Calculated properties

At the OFR2 level, Ti₂Co₃NiAl₆ intermetallic (I4mm) shows a density of states within about 0.4 eV of the Fermi level of 0.612 states/eV per atom. At the mBEEF level, Hf₂TaSn intermetallic (Ama2) shows a density of states within about 0.4 eV of the Fermi level of 1.104 states/eV per atom and an energy of mixing from Hf3Sn and Ta3Sn in the Pm-3n structure of 43.36 meV/atom. According to LDA, KHg2-type SrAl₂ has a density of states within about 0.4 eV of the Fermi level of 0.373 states/eV per atom. According to GGA-PBEsol, SrCa₃Pt₄Ga₂ intermetallic (C2) has a density of states within about 0.4 eV of the Fermi level of 0.435 states/eV per atom, a shear modulus (Hill average) of 37.27 GPa, a Young's modulus (Hill average) of 97.54 GPa, a highest zone-centre vibration of the computed cell of 229.5 cm⁻¹, an energy of mixing from Ca2Pt2Ga and Sr2Pt2Ga in the Immm structure of 7.485 meV/atom and a Poisson's ratio (Hill average) of 0.309. According to r2SCAN+SOC, In₅GaP₂Bi₄ (C2) (at the lattice parameters of In₅GaAs₂Bi₄) has a density of states within about 0.4 eV of the Fermi level of 0.108 states/eV per atom. At the r²SCAN level, indium gallium telluride (InGa₂Te₂) (Cm) shows a density of states within about 0.4 eV of the Fermi level of 0.304 states/eV per atom, a highest zone-centre vibration of the computed cell of 147.3 cm⁻¹ and an energy of mixing from In3Te2 and Ga3Te2 in the R-3m structure of 4.561 meV/atom. According to GGA-PBEsol, Ge₅C (P2₁) (ε_[010] = +3%, uniaxial) has a density of states within about 0.4 eV of the Fermi level of 0.315 states/eV per atom. At the r²SCAN level, orthorhombic SrCuO₂ shows a density of states within about 0.4 eV of the Fermi level of 0.414 states/eV per atom, a spin polarisation near the Fermi level of -48.28 %, a highest zone-centre vibration of the computed cell of 532.8 cm⁻¹ and a largest spin moment on one atom of 0.566 μB. At the r2SCAN-L level, yttrium tin carbide (Y₃SnC) (Pm3̄m) shows a density of states within about 0.4 eV of the Fermi level of 0.429 states/eV per atom. At the r²SCAN level, Ta₇NbPt₂ intermetallic (Amm2) shows a density of states within about 0.4 eV of the Fermi level of 0.957 states/eV per atom, a highest zone-centre vibration of the computed cell of 206.8 cm⁻¹ and an energy of mixing from Nb4Pt and Ta4Pt in the Fmmm structure of 2.204 meV/atom. According to r²SCAN, Th₄SiGe₃Se₄ (C2/m) has a density of states within about 0.4 eV of the Fermi level of 0.190 states/eV per atom and a highest zone-centre vibration of the computed cell of 291.7 cm⁻¹. According to HISS, barium lutetium palladium phosphide (BaLuPd₂P₂) (C2/m) has a density of states within about 0.4 eV of the Fermi level of 0.191 states/eV per atom.